DFT results

MnRhCoZn(110) surface (space group No. 216), 8.2 Å thick film by DFT (r2SCAN) → net magnetization 1.50 Bohr magnetons per atom
CoNiCu2(11-20) surface (space group No. 160), 6.2 Å thick film by DFT (PBEsol) → net magnetization 0.59 Bohr magnetons per atom
Nb2MoCo(110) surface (space group No. 225), 8.8 Å thick film by HISS → net magnetization 0.31 Bohr magnetons per atom
Co2PtNi2(001) surface (space group No. 12), 8.1 Å thick film by DFT (r2SCAN) → net magnetization 1.16 Bohr magnetons per atom